Simulation summary

Formula & Case & Functional & Remark & log10 of the ratio of the uptake rate on W(110) to that on SiO2 at 150 °C \\
\hline
clean W(110) vs. amorphous SiO2 with 4.1 OH/nm² & initial uptake of tricarbonyl(trimethylenemethane)ruthenium after the inhibitor butanal (100 Pa; a full layer wherever it stays), P_prec = 10 Pa & transition-state theory on optB88-vdW//r2SCAN+rVV10 (no better than guessing on published processes) & r2SCAN+rVV10 missed its lab check on sticking probabilities; first steps on ideal surfaces, not a film's selectivity; one patch of a glass that a learned potential made; the reference surface relaxed to a lower form; the slab has a lower form; this approach missed its lab check on selectivity; uptake on W(110) is rough & -12.6 \\